DFT results

[DFT (PBEsol)] stannite-type CuMn2InSe4 in I-42m, -0.5% [110] uniaxial strain: mean atomic volume = 23 Å3/atom
[DFT (r2SCAN)] ReFeCoGe in F-43m: electronic DOS in a window of about ±0.2 eV centered on the Fermi energy = 0.406 states/eV per atom, Fermi velocity averaged over the Fermi surface = 3.322 10⁵ m/s, spin polarisation of the electronic states near the Fermi level = 83.61 %, polycrystalline shear modulus in the Voigt-Reuss-Hill approximation = 57.34 GPa, Hill Young's modulus E_H = 159.7 GPa, elastic stiffness constant C11 = 273.4 GPa
[hybrid DFT (HSE06)] Sr4Hf3O10 in I4/mmm: computed E_gap = 5.2 eV
[DFT (PBEsol)] Zr2NiGeSi in C2/m, ε_biax = +1.2% in the (001) plane: electronic DOS in a window of about ±0.2 eV centered on the Fermi energy = 0.568 states/eV per atom, strain energy = 3.878 meV per atom, mean in-plane normal stress in the tension-positive convention = 3.199 GPa
[DFT (r2SCAN)] FeCoPd4Ni10 in C2/m: total magnetic moment per atom = 0.8 Bohr magnetons per atom
[r²SCAN-L] AlB2-type hafnium diboride, +3% axial strain along [1-100] at fixed cross-section: computed E_gap = 0.0 eV [expt.: unstrained HfB2 (P6/mmm): band gap 0 eV (a metal, no gap)]
[DFT (PBEsol)] Ru3Ge in Fm-3m, with the lattice vectors of Co3Ge: electronic DOS in a window of about ±0.2 eV centered on the Fermi energy = 1.305 states/eV per atom, Fermi velocity averaged over the Fermi surface = 2.504 10⁵ m/s
[DFT (r2SCAN)] AlB4N5 in I-4, -3% [001] uniaxial strain: electron effective mass m* = 0.45 m_0